Calculated properties

RPBE//r2SCAN+rVV10 run on clean AlSb(110), reaction Sb(CH3)3(g) → Sb(CH3)2* + CH3* (dissociative adsorption; Sb(CH3)2 goes to the Sb atom and CH3 to the Al atom) at two bonded surface atoms (bare Al and bare Sb), 1.61 nm² cell (remark: r2SCAN+rVV10 missed its lab check on barriers; a higher saddle may lie on the way) finished: activation barrier (from the adsorbed state) = 1.60 eV, transition-state energy (relative to the separated reactants) = 1.28 eV, reverse barrier = 1.94 eV
r2SCAN run on PtAl2 in Fm-3m, fluorite-type structure, under a constant hydrostatic tension of 2 GPa, in tension along [100], other stresses relaxed, stress and strain counted from the hydrostatic state (remark: past the first instability in r2SCAN) finished: strain enthalpy (at 55% tensile strain) = 1065.1 meV/atom, strain enthalpy (at 57.5% tensile strain) = 1141.9 meV/atom, strain enthalpy (at 60% tensile strain) = 1217.5 meV/atom
PBE0-D3(BJ)/SMD//B3LYP-D4 with 12 explicit outer waters run on complexation reaction [As(H₂PO₄)(OH)₂] + H₃PO₄ ⇌ [As(H₂PO₄)₂(OH)] + H₂O in aqueous medium, ligand, in any protonation state: phosphate (remark: not checked against measurements, and ωB97M-V/SMD's mean absolute error on binding constants is 2.5 log units) finished: log10 of the equilibrium constant at 25 °C = -1.8
r2SCAN run on HfO2 in Pca21, Si on Hf's site next to Ti on Hf's site, charge 0, C1 symmetry, local vibrational mode: the only one, mostly of atoms other than the defect's Si (remark: its lab check passed, but had no case like this; may lie within the host's longitudinal optical band) finished: harmonic wavenumber = 820 cm-1
transition-state theory on RPBE//r2SCAN+rVV10 run on SiO₂(101) (α-cristobalite, 4.9 single silanols/nm²), reaction O-BH2* + H2O → O-BH(OH)* + H2 (co-reactant's ligand exchange; following O-H* + BH3 → O-BH2* + H2; the grafted B is bonded to one O of the surface), 1.63 nm² cell (remark: r2SCAN+rVV10 missed its lab check on barriers) finished: log10 of the rate of crossing the barrier in s⁻¹ (from the gas at 1 Torr, per free site, 100 °C) = -3.8, log10 of the rate of crossing the barrier in s⁻¹ (from the gas at 1 Torr, per free site, 200 °C) = -3.0, log10 of the rate of crossing the barrier in s⁻¹ (from the gas at 1 Torr, per free site, 300 °C) = -2.5, log10 of the rate of crossing the barrier in s⁻¹ (from the gas at 1 Torr, per free site, 400 °C) = -2.1, log10 of the rate constant of crossing the barrier in s⁻¹ (from the adsorbed state, 100 °C) = 3.4, log10 of the rate constant of crossing the barrier in s⁻¹ (from the adsorbed state, 200 °C) = 5.2
PBEsol on r2SCAN+rVV10 geometries run on a free-standing (011) film of 8 cation layers cut from polar orthorhombic (Pca21) Hf0.5Zr0.5O2, polar axis c, Hf and Zr in alternate planes, with 3 NH3 taken up on each face per 37 Å² cell (remark: not checked against measurements; includes the effect of the field from its faces' net charge; the bare film is only metastable; it may have no barrier to the lower form; only metastable) finished: energy change from the bare film (per NH3 taken up, negative if favorable) = -0.973 eV
r2SCAN+rVV10 run on RuO4 adsorbed on Si(111), with one Cl on each top Si atom, coverage 0.87 per nm², intact (remark: at best metastable, as a reacted form is lower in r2SCAN+rVV10) finished: shortest nonbonded distance from adsorbate Ru to surface Cl = 3.89 Å, largest change in Ru-O bond length on adsorption = 0.001 Å
r2SCAN+rVV10 run on Li and Ta co-doped wurtzite AlN (4.17% and 4.17% of cation sites, respectively), stress-free, one quasi-random Al44Li2Ta2N48 cell, lowest unconstrained path found for polarization reversal in 48 formula units (remark: not checked against measurements) finished: switching barrier = 77.4 meV per formula unit
rev-vdW-DF2 run on the reaction MoHCp(CO)3* → MoHCp(CO)2* + CO* on Mo(110) precovered with 9.1 CO per nm², 1.75 nm² cell (remark: the saddle has no imaginary mode on a rigid slab) finished: Mo-O distance in the transition state (breaking bond) = 2.60 Å, net Bader charge on the adsorbate in the transition state = -2.27 e, zero-point correction to the forward barrier = -0.03 eV
r2SCAN + T-matrix and Boltzmann transport run on ZnO, Feᵢ defect, charge +2, 4 unpaired electrons, no free-carrier scattering, averaged over directions (remark: this method missed its lab check on dopants that give free carriers; the defect's scattering is probably a little low; leaves out scattering by the defect's spin or reorientation) finished: threshold defect concentration (lowering the lattice thermal conductivity at 300 K by 10%) = 9e+18 cm⁻³, threshold defect concentration (lowering the lattice thermal conductivity at 300 K by 50%) = 1.3e+20 cm⁻³
r2SCAN run on amorphous-phase Ga₂O₃, Ga atom (bonded to 4 O; 3.65 Å from the defect) at interstitial H (charge -1; as a hydroxyl; nearest metals Ga at 2.5 Å, Ga at 2.6 Å, Ga at 2.9 Å, Ga at 3.2 Å and Ga at 3.2 Å) (remark: such values missed their lab check; a learned potential made the glass; it may ionize in a larger cell; metals trap two of the electrons) finished: quadrupole coupling C_Q of ⁷¹Ga = 17.8 MHz, field-gradient asymmetry η = 0.54
DD-PBE0 on r2SCAN geometries run on one additional Mg atom in an H-free amorphous SiOC network with 9% C, charge +2, Fermi level at mid-gap, mean over cells' lowest sites (remark: not checked against measurements; the glass is a bond-switching model) finished: solution energy (against a free Mg atom) = -2.00 eV
transition-state theory on r2SCAN+rVV10 run on fluorinated monoclinic ZrO2(-111), with 18.0 F per nm², ligand transfer F* + AlCl(CH3)2 → Cl* + AlF(CH3)2, which hands Cl to a top Zr atom (originally bonded to 5 F and 3 O; already with 1 Cl in place of as many F), 1.33 nm² cell (remark: this method missed its lab check on barriers; a lower path may exist; the products lie above the transition state; the starting surface has a lower form; the surface is metastable, as it has a lower form) finished: log10 of the rate of crossing the barrier in s⁻¹ (from the gas at 1 Torr, per free site, 350 °C) = 3.9, log10 of the rate constant of crossing the barrier in s⁻¹ (from the adsorbed state, 150 °C) = 3.3, log10 of the rate constant of crossing the barrier in s⁻¹ (from the adsorbed state, 250 °C) = 5.1, log10 of the rate constant of crossing the barrier in s⁻¹ (from the adsorbed state, 350 °C) = 6.2
HSE06 run on O monovacancy close to the am-SiO₂/beta-Ga₂O₃(2̄01) heterointerface, 3.0 Å into the amorphous SiO2 from interface 1, at a site bonded to 2 Si (remark: one site in one model; a metastable level; this method missed its lab check; includes rebonding) finished: vertical level above valence band of β-Ga2O3 (charge +1 to 0) = 3.71 eV, relaxation energy after the vertical transition (charge +1 to 0) = 2.19 eV, mass-weighted displacement ΔQ between the charge states (+1/0) = 2.9 amu^½ Å
r2SCAN run on amorphous In-Ga-Zn oxide (In:Ga:Zn = 1:3:6), O atom (bonded to 1 Ga and 3 Zn; 3.25 Å from the defect) at interstitial H (charge -1; as a hydroxyl; nearest metals Ga at 2.5 Å, Zn at 2.7 Å, Ga at 2.8 Å, Zn at 2.9 Å and In at 2.9 Å) (remark: not checked against measurements; a learned potential made the glass; metals trap two of the electrons, and in HSE06 such forms are almost never as stable as charge +1; includes a lasting rearrangement of the glass; without the cell's charged background, about 0.2 eV higher per unit of positive charge; with the core hole its sign may differ) finished: initial-state O 1s binding-energy shift (relative to its element's mean in the defect-free film) = 0.23 eV, initial-state O 1s binding-energy shift (relative to the same atom without the defect) = -0.08 eV
HSE06 on r2SCAN+rVV10 geometries run on GaSe-like AlSe monolayer supported on a polar α-In₂Se₃-like Ga₂Se₃ monolayer, 1×1 on 1×1 cells, the polar layer strained to fit, the polar layer's dipole away from GaSe-type AlSe, which lies on its sixfold side (remark: not checked against measurements) finished: calculated band gap = 1.63 eV
rev-vdW-DF2 run on reaction Ni(CH₂CHCH₂)₂* → Ni(CH₂CHCH₂)* + CH₂CHCH₂* on the Al/Ni termination of NiAl(110) precovered by CH₂CHCH₂ at 2.1 per nm², 0.94 nm² cell (remark: this method missed its lab check on clean surfaces' barriers) finished: activation barrier from the adsorbed reactant = 0.36 eV, energy of the transition state relative to the gas-phase reactant = -0.43 eV, energy of the transition state less that on the clean surface, both relative to the gas = 0.41 eV
HSE06 run on V_Al + 2 H near the a-Al₂O₃/a-InGaZnO₄ interface, 1.8 Å into the amorphous Al2O3 from interface 1 (remark: one site in one model; the glass itself may hold the carrier; this method missed its lab check) finished: transition level above valence band of amorphous InGaZnO4 (+1/0) = 0.70 eV, transition level above valence band of amorphous InGaZnO4 (0/-1) = 0.82 eV
HSE06 on r2SCAN geometries run on a-In–Ga–Zn–O with cation ratio In:Ga:Zn = 3:2:1, O atom (bonded to 2 In and 2 Zn; to 2 In, 1 Ga and 2 Zn without the defect; 3.25 Å from the defect) at interstitial H (charge +1; as a hydroxyl; nearest metals In at 2.5 Å, Zn at 2.5 Å, Zn at 2.8 Å, In at 2.9 Å and In at 3.0 Å) (remark: such values missed their lab check; a learned potential made the glass) finished: quadrupole coupling C_Q of ¹⁷O = -1.12 MHz
RPBE on rescaled r2SCAN geometries run on Pd₂Si in P6̄2m, #189, unsupported nanowire of diameter 1.24 nm with its axis along [0001], made, 30 atoms per repeat, as Pd20Si10, 300 K, current along the wire (remark: not checked against measurements) finished: ballistic conductance = 5.05 G₀, ballistic conductance per cross-sectional area = 0.315 ×10¹⁵ S/m², ratio to the bulk's ballistic conductance per area = 0.662, ratio to the bulk's conductivity (at the same constant relaxation time) = 0.370
DD-RSH-CAM run on rutile SnO₂, N(O) defect (remark: this charge state isn't settled) finished: distance from the N atom to its nearest neighbour, O (charge +5) = 1.19 Å, displacement of the N atom from the lattice site (charge +5) = 1.21 Å
harmonic transition-state theory on rev-vdW-DF2 run on reaction Ru(EtCp)(dmpd)* → Ru(EtCp)* + dmpd* on Ru(10-15) precovered with 5.9 CO per nm², 1.69 nm² cell, dmpd: 2,4-dimethylpentadienyl (remark: this method missed its lab check on clean surfaces' barriers; the barrier may be too high, as the path starts above the reactants' lowest state; only an estimate, as no saddle converged; may be too fast, as any rise to the separated fragments isn't counted) finished: log10 of the forward rate constant in s⁻¹ (200 °C) = 6.4, log10 of the forward rate constant in s⁻¹ (300 °C) = 7.7, log10 of the forward rate constant in s⁻¹ (400 °C) = 8.6
HSE06 (relaxed in HSE06) run on nitrogen incorporated in place of oxygen in an amorphous Ga-Zn-O network (Ga-to-Zn ratio of 1 to 2), mean over sites, Fermi level at the conduction band minimum, against ½N2 and ½O2 (remark: a learned potential made the glass; not checked against measurements, and a related check on crystals missed) finished: formation energy (charge +1) = 5.98 eV, formation energy (charge 0) = 4.58 eV, formation energy (charge -1) = 3.44 eV
r2SCAN on r2SCAN+rVV10 geometries run on vacuum-separated Hf₀.₅Zr₀.₅O₂ (001) slab containing 6 cation layers and constructed from the monoclinic structure (space group P21/c), Hf and Zr in alternate planes, 2×1 cell, bare, doped with 2 Sc for Hf and 1 O vacancy per 53 Å² cell, dopants in the outermost cation layer at the face with the lower vacuum level before doping (remark: not checked against measurements) finished: solution energy (taking up bixbyite Sc2O3 and giving off monoclinic HfO2) = -0.132 eV per Sc, change on doping in the vacuum-level step (face with the higher vacuum level before doping minus face with the lower vacuum level before doping) = 0.23 eV